Computed values

Q: What does SevenNet-l3i5 (machine-learned potential) give for Hf2SiGe3N8 (Cm)?
A: The formation energy is -0.6 eV/atom.

Q: What does AM05 give for V_Al^× (next to 8 Al, 2 Nb and 2 Ta) in TaNbAl6 (C2/m) (24-atom cell, from the pure elements) (remark: doubtful: it includes the strain energy of another functional's geometry)?
A: The formation energy is 2.5 eV.

Q: What does PBE give for a (11-20)-oriented Hg surface (P6/mmm) (11.2 Å film)?
A: The work function is 4.0 eV.
In experiments on Hg (solid, R-3m), the work function is 4.46 eV (polycrystal, 173 K, photoemission).

Task: estimate the SevenNet-0 (machine-learned potential) result for a (11-20)-oriented SrMn2As2 surface (P-3m1) (5.9 Å film) (remark: not the ground state).
Answer: surface energy 0.7 J/m2

Task: estimate the HSE06@PBE result for MgCdHgTe3 (Imm2).
Answer: calculated smallest direct gap 1.321 eV

Task: estimate the BLYP result for a (11-20)-oriented NbWCN surface (P3m1) (5.9 Å film).
Answer: work function 3.6 eV

Q: What does PET-MAD-S 1.6 (machine-learned potential) give for a (10-10)-oriented BaCu surface (P63/mmc) (7.8 Å film)?
A: The surface energy is 0.7 J/m2.

Task: estimate the LDA result for a neutral Ti vacancy (site 2 of 2) in Ti2Mo2C3 (R3m) (28-atom cell, from the pure elements) (remark: doubtful: it includes the strain energy of another functional's geometry).
Answer: formation energy 4.1 eV